Calculated properties

Q: What does DFT-r2SCAN give for Nd₃MoCr₂B₁₂(111) (#12)?
A: The WF is 3.56 eV.

Task: estimate the DFT-HSE06 result for NaRhGeO₄ (#11).
Answer: calculated Eg^dir 3.68 eV

Q: What does HSEsol give for Al₆As₄O₁₅ (#2)?
A: The average volume per atom is 12.7 Å3/atom.

Task: estimate the DFT-r2SCAN result for CuAu-I GaAlAs₂.
Answer: r2SCAN high-frequency relative permittivity 9.66

Q: What does DFT-r2SCAN give for schafarzikite-type ZnSb₂O₄(210)?
A: The E_surf is 0.39 J/m2.

Q: What does DFT-PBEsol give for the (310) surface of Nb5TcNi2B6 (Cm) (no spin)?
A: The E_surf is 3.23 J/m2.

Task: estimate the r²SCAN+rVV10 result for the (101) surface of KNaLi2Mg2Si2S8 (Pca21) (remark: perhaps lowered by a distortion).
Answer: E_surf 0.62 J/m2

Q: What does DFT-r2SCAN give for TaP (#187)?
A: The Fermi velocity (RMS average) is 4.44 10⁵ m/s, the unscreened plasma frequency along a is 1.94 eV, the plasma energy along the b direction is 1.94 eV and the plasma frequency ωp along c is 2.56 eV.

Q: What does r²SCAN+DMFT at 600 K with no U on the anions, paramagnetic, at long wavelengths give for Ni₅MnTi₂O₁₂ (#1) (double counting: following, bands: r2scan, kelvin: 600, wavelength: 633)?
A: The long-wavelength refractive index from DMFT is 2.73.

Q: What does DFT-PBEsol give for Y₃AlSi₅ (#189)?
A: The density is 4.24 g/cc, the signed distance to the hull of all other phases (positive above) is 70 meV/atom and the electronic density of states at the Fermi level N(EF) is 0.48 per eV per atom.

Q: What does DFT-r2SCAN give for K₆O (#164)?
A: The ratio of the second-largest to the largest principal plasma energy is 1, the integrated solar absorptance A_sol of an optically flat surface is 27 %, the visible light transmission (VLT) at 10 nm film thickness is 94 %, the −ε′/ε″ (633 nm) is 4.97, the 633 nm reflectivity is 83 % and the polarization contrast in reflectance at 633 nm is 0 points.

Task: estimate the r²SCAN, from the Fermi surface result for Au₄Cd₃Zn (#65).
Answer: ⟨ħω_p⟩ 7.93 eV

Task: estimate the DFT-r2SCAN result for Na₆NiSi₂ (#164).
Answer: average volume per atom 29.8 Å3/atom

Q: What does DFT-r2SCAN give for CoNi₂Pt (#123)?
A: The ΔEf is -0.09 eV atom⁻¹.

Task: estimate the r²SCAN+rVV10 result for LiMg₂SbP(100) (#63).
Answer: WF 4.00 eV

Q: What does r²SCAN+U give for Mn₃PtO₆ (#65)?
A: The largest atomic magnetic moment is 4.23 μ_B, the saturation magnetic polarisation Js is 1.22 T, the spin polarization ratio at the Fermi energy (absolute value) is 68 % and the min(E_non-FM) − EFM is 27 meV per magnetic atom.

Q: What does DFT-HSE06 give for LaTaO4 (P2/c)?
A: The calculated Eg^dir is 5.83 eV and the calculated band gap in the presence of spin-orbit coupling is 5.53 eV.

Task: estimate the r²SCAN+rVV10 result for Cu₃Au₃Ta₂Te₈ (#160).
Answer: density 8.09 g/cc, signed distance to the hull of all other phases (positive above) 8 meV/atom and cohesive energy 4.03 eV atom⁻¹

Task: estimate the DFT-r2SCAN result for Zn₄As₂Br₃ (#205).
Answer: B0 41 GPa

Task: estimate the DFT-r2SCAN result for CsSrBiO₃ (#198).
Answer: B0 31 GPa

Task: estimate the r²SCAN with independent particles and G0W0's gap, where absorption reaches 1 per μm result for CaYTa₂O₃N₃ (#146) (gap: G0W0, wavelength: 589, thickness: 500) (remark: by direct transitions alone, 0.11 eV above the indirect gap).
Answer: photon energy at which the absorption coefficient reaches 1 μm⁻¹ 3.36 eV

Task: estimate the r²SCAN+U result for Ag₂NiMnO₄ (#10).
Answer: density 6.93 g/cc and signed distance to the hull of all other phases (positive above) -52 meV/atom

Q: What does r²SCAN, quasi-harmonic to first order give for RbSrBi (#62)?
A: The average linear CTE at room temperature (r2SCAN) is 19.8 ppm/K, the average Grüneisen parameter at room temperature (r2SCAN) is 1.21 and the thermal pressure coefficient αK_T at room temperature calculated with r²SCAN is 1.11 MPa/K.

Q: What does r²SCAN+rVV10 give for the (01-2) surface of (ClF2)(PF6) (P-1)?
A: The E_surf is 0.18 J/m2.

Task: estimate the DFT-r2SCAN result for HfRhCu₂ (#139).
Answer: B0 180 GPa

Task: estimate the Meep, on r²SCAN+rVV10 with the gap of HSE06 result for Zn₂P₂Se₆ (#148).
Answer: zone efficiency of a planar lens at 532 nm 80 %

Task: estimate the Boltzmann equation in PET-OMat, on a structure that the potential relaxed and DFT didn't result for BaCaMgWN4 (P-1) (temperature: 300).
Answer: κC/(κP + κC) at room temperature (phonon BTE, ML potential) 23.93 %, four-phonon scattering rate normalized to the total rate for heat-carrying phonons at room temperature (BTE with MLP force constants) 7.9 %, phonon mean-free-path at a normalised accumulated thermal conductivity of 0.5 at room temperature (Peierls–Boltzmann equation, ML interatomic potential) 11.2 nm, aa component of the lattice thermal conductivity tensor at room temperature (phonon Boltzmann equation, ML interatomic potential) 1.42 W m⁻¹ K⁻¹, BTE-calculated LTC along the b axis at room temperature using a machine-learning force field (MLFF) 1.72 W m⁻¹ K⁻¹ and lattice contribution to the c-axis thermal conductivity at room temperature from Boltzmann transport theory with a machine learning potential (MLP) 1.68 W m⁻¹ K⁻¹

Task: estimate the DFT-HSE06 result for Y₂ScN₃ (#164).
Answer: calculated Eg^dir 1.64 eV

Q: What does DFT-r2SCAN give for Fe4Zn9 (I-43m)?
A: The net magnetic moment μ is 0.80 μB per atom.

Task: estimate the r²SCAN+DMFT at 600 K with a fixed double counting result for Co₂TaAl (#225) (double counting: fixed, bands: r2scan, kelvin: 600).
Answer: relative resistivity variation (assumed scattering rate 1/τ → 0.1/τ) 41 %

Task: estimate the DFT-r2SCAN result for MgCuP₇ (#198).
Answer: average volume per atom 19.6 Å3/atom

Task: estimate the DFT-r2SCAN result for Ti₂SnO₅(110) (#63).
Answer: E_surf 0.22 J/m2